DFT results

compound & space group & system & functional & remark & step in an electron's potential energy across the fault (going towards the cation face) [eV] \\
\hline
beryllium oxide & P63mc, No. 186 & intrinsic I2 fault on the (0001) plane, 3% out-of-plane compression, with work against the resulting constant stress counted in the energy & HSE06 on r2SCAN geometries & - & -0.367 \\
zinc oxide & P63mc, No. 186 & intrinsic I2 fault on the (0001) plane & HSE06 on r2SCAN geometries & - & -0.190 \\
AlN & P63mc & I2 stacking fault on (0001), under 2% tensile biaxial strain in the plane & LDA on r2SCAN geometries & - & -0.701 \\
gallium nitride & F-43m, No. 216 & twinned slab bounded by two (111) twin boundaries three interplanar spacings apart, for the pair of bounding faces & PBEsol on r2SCAN geometries & - & 0.163 \\
BN & F-43m & coherent twin boundary on (111), a rotation twin & HSE06 on r2SCAN geometries & - & 0.044 \\
InP & F-43m & inclusion of four hexagonally stacked layers on (111), both faces together & HSE06 on r2SCAN geometries & - & 0.076 \\
AlP & F-43m & inclusion of four hexagonally stacked layers on (111), both faces together & LDA on r2SCAN geometries & - & 0.122 \\
silicon carbide & P63mc, No. 186 & single Shockley fault with Zhdanov notation (4,2) on (0001), 6H polytype, Zhdanov notation read towards the Si face, 3% compressive strain normal to the plane, including the work against that constant stress & LDA on r2SCAN geometries & - & 0.001 \\
GaP & F-43m & coherent twin boundary on (111), a rotation twin, under 3% tensile strain along the plane's normal, counting the work against that constant stress & HSE06 on r2SCAN geometries & - & 0.001 \\
boron arsenide & F-43m, No. 216 & (111) ISF, stretched by 3% perpendicular to the plane, with the work term for that constant stress included & HSE06 on r2SCAN geometries & - & -0.044 \\
cadmium selenide & F-43m, No. 216 & (111) extrinsic stacking fault & PBEsol on r2SCAN geometries & - & 0.045 \\
aluminum arsenide & F-43m, No. 216 & twinned slab bounded by two (111) twin boundaries three interplanar spacings apart, for the pair of bounding faces & HSE06 on r2SCAN geometries & - & 0.052 \\
cadmium sulphide & F-43m, No. 216 & four-layer ABAB-stacked (hexagonal) inclusion on (111), for the pair of bounding faces & HSE06 on r2SCAN geometries & - & 0.156 \\
InAs & F-43m & coherent twin boundary on (111), a rotation twin, under 3% compressive strain along the plane's normal, counting the work against that constant stress & HSE06 on r2SCAN geometries & - & 0.019 \\
cadmium telluride & F-43m, No. 216 & (111) ISF & PBEsol on r2SCAN geometries & - & 0.009 \\
InSb & F-43m & twin lamella three spacings thick on (111), both faces together & HSE06 on r2SCAN geometries & the cell has little or no gap & 0.002 \\